DFT results

Ca2AuSb [P4/mmm] by PBEsol => formation energy -0.84 eV per atom
MgIn2O4 [P21/m] by HSE06 (remark: doubtful: it includes the strain energy of another functional's geometry) => formation energy -1.82 eV per atom